Computed values

Tb2Al2Si3 (space group R-3m) by DFT (r2SCAN) => average volume per atom 21.5 A^3/atom